DFT results

[r²SCAN] As_Si substitutional impurity at the WSi2(110)∥Si(001) interface, 1.12×10¹⁴ per cm² (remark: a nearly equal site gives another shift; the reference site may not be converged; an idealized interface; this method failed its lab check): segregation energy relative to bulk silicon = -0.76 eV, E(solute at interface) − E(solute in bulk WSi2) = -1.45 eV, energy to move the dopant from the silicon interior to the WSi2 interior = 0.69 eV
[HSE06] CoSi2(111) contact to Si(111) in the type-A epitaxial orientation, with nitrogen substituted for silicon at the interface, 1.95×10¹⁴ per cm² (remark: another sort of site lies lower; the contact is strongly strained; an idealized interface; the same calculation in r2SCAN failed its lab check): E(solute at interface) − E(solute in bulk CoSi2) = -2.08 eV